Calculated properties

Q: What does r²SCAN+rVV10 give for monoclinic (P21/c) Hf0.5Zr0.5O2 with Al on 6.25% of the cation sites and P on 6.25% of the cation sites (stress-free, one quasi-random Hf14Zr14Al2P2O64 cell) (remark: a more distorted form of the stress-free monoclinic phase is lower)?
A: The β is 100.5 deg and the cell volume divided by the number of cation sites is 34.55 Å3.

Q: What does r²SCAN+rVV10 give for P21/c Hf0.5Zr0.5O2 co-doped with 6.25% Sc on the cation sublattice and 3.12% H on the anion sublattice (zero pressure, one Hf15Zr15Sc2O62H2 SQS)?
A: The β is 99.4 deg and the cell volume divided by the number of cation sites is 34.59 Å3.

Task: estimate the r²SCAN+rVV10 result for monoclinic (P21/c) ZrO2 with Sr on 6.25% of the cation sites and W on 6.25% of the cation sites (stress-free, one quasi-random Zr28Sr2W2O64 cell).
Answer: β 98.8 deg and cell volume divided by the number of cation sites 35.35 Å3

Q: What does r²SCAN+rVV10 give for P21/c Hf0.5Zr0.5O2 co-doped with 6.25% Al on the cation sublattice and 3.12% F on the anion sublattice (zero pressure, one Hf15Zr15Al2O62F2 SQS)?
A: The β is 99.0 deg and the cell volume divided by the number of cation sites is 34.50 Å3.